Calculated properties

Within r2SCAN+rVV10, NaLa₆OsI₁₂ (R3̄, rhombohedral) is found to have a net spin moment of 0.00 μB/atom.